pair of Pt(111) electrodes separated by amorphous HfO2, Pt atom (bonded to 1 O at 2.10 Å and 8 Pt at 2.70 to 2.98 Å; in the electrode's outer plane) in a stack | LAK ΔSCF on r²SCAN geometries (remark: atoms' shifts narrowly missed their lab check; one small model of the interface; the stack has a lower, rebuilt form) | Pt 4f core-level shift (CLS) with respect to the mean line inside the electrode 0.25 eV